Calculated properties

Al10Co2NiTi in I4/mmm; r2SCAN meta-GGA (remark: doubtful: the cell and its end members may not have kept one structure); energy of mixing from TiCoAl5 and NiCoAl5 in the P4/mmm structure: 30.20 meV/atom